DFT results

Calculations on the reaction IrCp(CO)2(g) + 29/2 O3(g) → Ir(s) + 7 CO2(g) + 29/2 O2(g) + 5/2 H2O(g) with ωB97M(2) with measured sublimation enthalpies (remark: the same calculation in ωB97M-V missed its lab check) yield a reaction enthalpy at 298 K of -58.71 eV.

Calculations on ZrSi2 deposition via ZrBr4(g) + 2 SiCl4(g) + 6 H2(g) → ZrSi2(s) + 4 HBr(g) + 8 HCl(g) with RPBE//rev-vdW-DF2 (remark: this method missed its lab check, putting depositions too far uphill) yield an electronic energy of reaction of 9.14 eV, a free energy change of the reaction at 200 °C, 1 bar of each gas of 6.85 eV, a free energy change of the reaction at 300 °C, 1 bar of each gas of 6.38 eV and a free energy change of the reaction at 400 °C, 1 bar of each gas of 5.92 eV.

Calculations on silicon (P6_3/mmc) (hexagonal-diamond structure, in tension along [2-1-10], other stresses relaxed) with r2SCAN meta-GGA yield an ε_trans (⊥ load, ⊥ [0001]) at ε_axial = +26.2% of -11.5 %.

Calculations on the (B_Ga + Va_As) complex in zincblende gallium arsenide (F-43m) (charge +3, C3v symmetry) with RPBE at r²SCAN's lattice yield a mean B–As distance over 3 neighbors of the defect B atom in a 64-site cell with one k-point of 2.045 Å.

With r²SCAN molecular dynamics, we obtain for one impact of a neutral 25 eV Xe atom on clean (-111) surface of monoclinic HfO2 (incident along the normal, on a line that passes 0.80 Å from O 1.2 Å below the top and 1.59 Å from Hf 1.2 Å below the top, slab at 0 K, depths below the host's highest atom, negative above it) (remark: one trajectory, not a mean) a projectile nearest-neighbour distance after 1.3 fs of 4.08 Å, a projectile nearest-neighbour distance after 11.6 fs of 3.58 Å, a projectile nearest-neighbour distance after 22.3 fs of 3.11 Å, a projectile nearest-neighbour distance after 33 fs of 2.74 Å, a projectile nearest-neighbour distance after 43.9 fs of 2.28 Å and a projectile nearest-neighbour distance after 58 fs of 2.12 Å.

Calculations on Ta_Zn in indium gallium zinc oxide (R3m) (ordered model, charge +3, no free-carrier scattering, averaged over directions) with PBEsol (partly with r²SCAN force constants) + T-matrix and Boltzmann transport (remark: the same calculation in r2SCAN missed its lab check on dopants that give free carriers; the defect's scattering is probably a little low; the real, disordered material conducts heat much less well) yield a critical defect concentration for a 50% drop in κ_L at 300 K of 3.6e+20 cm^-3.

Calculations on an Ru atom dissolved interstitially in amorphous Ge2As3Se5 (charge +1, Fermi level at mid-gap, mean over cells' lowest sites) with DD-PBE0 on r²SCAN geometries (remark: not checked against measurements; a learned potential made the glass; the guest binds to a flaw of the glass in some cells; the glass settled further in some cells) yield a solution energy relative to a free Ru atom of -5.69 eV.

Calculations on Mg_Ge in quartz-type germanium dioxide (charge +1, spin 3/2, about C2 symmetry, nucleus: Ge with 4 O at 1.72 to 1.82 Å, 1.82 Å from the atom with the most spin, mean of 2 alike) with DD-PBE0 on HSE06 geometries (remark: a lower, rearranged state exists; the ground state is unsure) yield a nuclear quadrupole coupling constant C_Q of ⁷³Ge of -50.9 MHz and a Voronoi spin population of the atom of -0.011 electrons.

Calculations on an O atom (bonded to 2 In and 2 Zn; 3.97 Å from the defect) at an O vacancy holding two H (charge 0; as two H on metals; the missing O was bonded to 3 In; nearest metals In at 1.9 Å, In at 2.3 Å, In at 2.4 Å, Zn at 3.2 Å and Zn at 3.3 Å) in amorphous oxide of In and Zn in the atomic ratio 1:1 with r2SCAN meta-GGA (remark: such values missed their lab check; a learned potential made the glass; includes a lasting rearrangement of the glass) yield a ¹⁷O quadrupole coupling C_Q (eQV_zz/h) of 3.38 MHz and a quadrupolar asymmetry of 0.48.

Calculations on the reaction Ta-N-H* + TiCl4 → Ta-N-TiCl3* + HCl (next cycle's ligand exchange; following N-H* + TaCl5 → N-TaCl4* + HCl and then N-TaCl4* + NH3 → N-TaCl3(NH2)* + HCl and then N-TaCl3(NH2)* + NH3 → N-TaCl2(NH2)2* + HCl and then N-TaCl2(NH2)2* + NH3 → N-TaCl(NH2)3* + HCl and then N-TaCl(NH2)3* + NH3 → N-Ta(NH2)4* + HCl; the grafted Ta is bonded to one NH of the surface) on β-Si3N4(0001) with 6.0 NH2 and 6.0 NH per nm² (1.50 nm² cell) with transition-state theory on HSE06-D3(BJ)//r²SCAN+rVV10 with a ωB97M-V cluster correction (remark: r2SCAN+rVV10 missed its lab check on barriers; a higher saddle may lie on the way; the products lie above the transition state; the saddle covers only a later part of the step) yield a log₁₀(k/s⁻¹) from the initial state at 100 °C of -4.0, a log₁₀(k/s⁻¹) from the initial state at 200 °C of -0.2, a log₁₀(k/s⁻¹) from the initial state at 300 °C of 2.3 and a log₁₀(k/s⁻¹) from the initial state at 400 °C of 4.0.

Calculations on the reaction AlH(MeCp)* → Al(MeCp)* + H* on Al-terminated D023-ZrAl3(110) with rev-vdW-DF2 yield a d(Al–H) at the transition state for the bond being cleaved of 2.45 Å, an abs(ν_imag) at the TS, rigid slab of 121 cm-1, a q_ads(TS), net Bader charge of -0.67 e and a change in forward activation energy on including zero-point energy of -0.02 eV.

Calculations on S at one N site 0.8 Å deep in the N-terminated ε-TaN(10-11) slab (S relaxes off the site) with rev-vdW-DF2 (remark: this method missed its lab check on pure metals) yield a substitution energy (S taken from gaseous H2S minus H2, N returned to gaseous NH3 minus 3/2 H2) of -0.53 eV and a segregation energy ΔE_seg referenced to a like site 4.8 Å beneath the surface (negative values favour this site) of -3.31 eV.